First-principles data

ruthenium at the coincidence-lattice interface of molybdenum (110) with the oxygen-terminated (0001) face of α-quartz SiO2 (minimum-energy site, areal solute density 1/1.19 nm⁻², commensurate 17:6 surface cells, θ = 4.7°, ε(SiO2) = -0.9%, -4.3%) was studied in r2SCAN (remark: an idealized interface, with no sites tried inside the SiO2; the partner has distorted), where its nearest Mo neighbour distance from the Ru solute equals 2.49 Å, its nearest O neighbour distance from the Ru solute equals 3.24 Å, its q_Bader of the Ru solute equals -0.62 e and its volume of the Voronoi polyhedron around the Ru solute equals 16.6 Å³.